{"formula": "Ga1 Ge1 La1 Rh2", "sg": "I4mm", "case": "neutral Ga-on-Ge antisite, 25-atom simulation cell, with respect to the elemental phases", "xc": "DFT (PBEsol)", "formation energy [eV]": 0.38}
{"formula": "Cr1 Hf7 N4 Zn4", "sg": "Cm", "xc": "DFT (r2SCAN)", "formation energy [eV per atom]": -0.93}